Computed values

Compound; Space group; System; Functional; Remark; a_iso(¹¹⁹Sn) [MHz]; ¹¹⁹Sn dipolar hyperfine coupling T (A∥ = a_iso + 2T) [MHz]
rutile SnO2; P42/mnm; Ca on Sn's site, charge +1, spin 3/2, about Cs symmetry, nucleus: Sn with 6 O at 2.00 to 2.11 Å, 2.09 Å from the atom with the most spin; r2SCAN on HSE06 geometries; "the ground state is unsure; the isotropic part lacks core polarization"; 110; -0.43